First-principles data

Q: What does HISS give for Si dangling-bond defect of the Si_2O≡Si type near the interface of HfO2 on Si(001) (0.6 Å into the Si from interface 2, the lower (001) face of Si against HfO2, total charge 0, reaction: Si-H + H′2 → Si-H′ + HH′) (remark: one path at one site in one model; the products have a lower arrangement; the same calculation in HSE06 missed its lab check)?
A: The energy of the final state relative to the neutral passivated site alone and H2 in the gas is 0.74 eV.

Q: What does RPBE give for an N dangling bond (backed by two Si and one Ga) near the interface of Si3N4 on the polar faces of GaN (1.3 Å into the amorphous Si3N4 from interface 1, the Ga face, (0001), of GaN against Si3N4, total charge 0, reaction: N-H + H′2 → N-H′ + HH′) (remark: one path at one site in one model; an end point may not be fully relaxed; the path dips below its end; not checked against measurements)?
A: The energy of the final state relative to the neutral passivated site alone and H2 in the gas is 1.53 eV.

Task: estimate the HISS result for a dangling bond on an As atom bonded to one Al, one Ga and one In, near the interface of Al2O3 with As-terminated In0.5Ga0.5As(001) (1.0 Å into the In0.5Ga0.5As from interface 2, the lower As-terminated (001) face of In0.5Ga0.5As against Al2O3, total charge 0, reaction: As-H + H′2 → As-H′ + HH′) (remark: one path at one site in one model; an end point may not be fully relaxed; the path dips below its end; not checked against measurements).
Answer: energy of the final state relative to the neutral passivated site alone and H2 in the gas 0.28 eV

Task: estimate the r2SCAN+rVV10 result for a •N≡Ga2Al center near the Si3N4 interface with polar Al0.25Ga0.75N surfaces (1.0 Å into the Al0.25Ga0.75N from interface 2, the N face, (000-1), of Al0.25Ga0.75N against Si3N4, total charge 0, reaction: N-H + H′2 → N-H′ + HH′) (remark: one path at one site in one model; an end point may not be fully relaxed; the path dips below its end; not checked against measurements).
Answer: energy of the final state relative to the neutral passivated site alone and H2 in the gas 0.72 eV

Task: estimate the HSE06 result for an O dangling bond (backed by one Si) near the interface of SiO2 on Si0.75Ge0.25(001) strained to Si (5.3 Å into the amorphous SiO2 from interface 1, total charge 0, reaction: O-H + H′2 → O-H′ + HH′) (remark: one path at one site in one model; the products have a lower arrangement; this method missed its lab check).
Answer: energy of the final state relative to the neutral passivated site alone and H2 in the gas 0.08 eV

Task: estimate the HISS result for a dangling bond on a Ga atom back-bonded to two As and one O, near the interface between Al2O3 and GaAs(001) terminated by Ga (0.8 Å into the GaAs from interface 1, the upper cation-terminated (001) face of GaAs against Al2O3, total charge 0, reaction: Ga-H + H′2 → Ga-H′ + HH′) (remark: one path at one site in one model; not checked against measurements).
Answer: energy of the final state relative to the neutral passivated site alone and H2 in the gas 0.64 eV

Task: estimate the HISS result for a dangling bond of O3≡Ge• type near the Ge(001)/GeO2 interface (3.7 Å into the amorphous GeO2 from interface 2, total charge 0, reaction: Ge-H + H′2 → Ge-H′ + HH′) (remark: one path at one site in one model; the products have a lower arrangement; not checked against measurements).
Answer: energy of the final state relative to the neutral passivated site alone and H2 in the gas 0.26 eV

Q: What does HISS give for a near-interface Ga dangling bond with three N back-bonds at SiO2 on both polar faces of GaN (0.7 Å into the GaN from interface 1, the Ga face, (0001), of GaN against SiO2, total charge 0, reaction: Ga-H + H′2 → Ga-H′ + HH′) (remark: one path at one site in one model; an end point may not be fully relaxed; the path dips below its end; not checked against measurements)?
A: The energy of the final state relative to the neutral passivated site alone and H2 in the gas is 0.11 eV.